When V(Te)⁰ in Tb2PbTe4 [No. 10] (Te-rich) is calculated with r²SCAN+rVV10, the formation energy is 3.3 eV.
When TiRhGe [Pnma] is calculated with r2SCAN meta-GGA, the density is 8.20 g/cm³, the energy above competing phases is 13 meV/atom, the cohesive energy is 5.49 eV/atom and the states at Fermi level is 0.79 per eV per atom.
We ran HSE06 hybrid DFT on GeAs4Se7 [P-3m1] and found that its theoretical band gap is 0.7 eV.
When Zr2SiAs3 [No. 115] is calculated with r2SCAN meta-GGA, the formation energy is -0.9 eV/atom.
When delafossite CuGaO2 [R-3m] is calculated with derived from a search for surface states (r²SCAN+rVV10), the share of the crystal's semilocal gap that the face keeps is 85 %.
When layered perovskite Ta2SrLi2O7 [No. 63] is calculated with r2SCAN meta-GGA, the formation energy is -3.1 eV/atom.
When ScCs3Se3 [No. 14] is calculated with r2SCAN meta-GGA, the net magnetic moment is 0.0 μB/atom.
When Gd6NiTe2 [P-62m] is calculated with r2SCAN meta-GGA, the formation energy is -0.8 eV/atom.